Calculated properties

Sr2IrCu3Ga4 (P-4m2) by r2SCAN → plasma frequency ω_p 4.62 eV, Fermi velocity v_F (rms) 5.51 ×10⁵ m/s, bulk resistivity × electron mean free path 14.0 ×10⁻¹⁶ Ω m², minimum plasma frequency 2.98 eV, maximum plasma frequency 5.25 eV, ρ × λ (best axis) 10.8 ×10⁻¹⁶ Ω m²
CaHfPt2 (P4/mmm) by r2SCAN → hafnium 5d occupation number per atom 3.0, E_F-referenced center of mass of the occupied Hf 5d partial DOS -3.58 eV, platinum 5d occupation number per atom 9.1, E_F-referenced center of mass of the occupied Pt 5d partial DOS -3.63 eV
Pr5Zr3Ni16As12 (P-62m) by r2SCAN → Fermi-level density of states 0.50 per eV per atom
La2YPt4Ge3 (P-4m2) by r2SCAN → CIELAB lightness L* 71, CIE a* 1, colour coordinate b* -5, metric chroma C*_ab 5